## NbW₂Mo₈ intermetallic in C2/m
r2SCAN+SOC results
electronic DOS in a window of about ±0.4 eV centered on the Fermi energy: 0.517 states/eV per atom

## MgSc₅Ni₄ intermetallic in P4/mmm, (110) slab, 8.9 Å film
SG4 results
electronic DOS in a window of about ±0.2 eV centered on the Fermi energy: 0.780 states/eV per atom

## MoRh₂ intermetallic in Pnma, (100) slab, 9.4 Å film
DFT-r2SCAN results
E_surf: 2.78 J m⁻²

## TiRh2 in Pnma, (100) surface, 10.5 Å film
DFT-PBEsol results
work function φ: 4.30 eV

## In3Al3PSb5 in P3m1, neutral P-on-Sb antisite (site 2 of 5), 36-atom cell, from the pure elements
DFT-PBEsol results
formation energy E_f: -0.30 eV

## ilmenite-type ZnSiO3 in R-3, Ge substituting for Si, 25% Ge
DFT-HSE06 results
theoretical max. energy gap near EF: 5.533 eV
theoretical electronic gap between occupied and empty levels: 5.533 eV

## Hf₂TiGa₂ intermetallic in P4/mbm, (100) slab, 10.4 Å film
DFT-r2SCAN results
electronic DOS in a window of about ±0.2 eV centered on the Fermi energy: 0.587 states/eV per atom
spin polarization near EF: 17.34 %
largest atomic spin magnetic moment: 1.269 μ_B

## SnGeSe4, Sb substituting for Sn in a sheet, 25% Sb
PBEsol+SOC results
work function φ: 5.48 eV